[RPBE//rev-vdW-DF2] the reaction CHCHCCHCHO* → CCHCCHCHO* + H* on Ru(0001) (remark: not checked against measurements): energy of reaction with all species adsorbed separately = -0.21 eV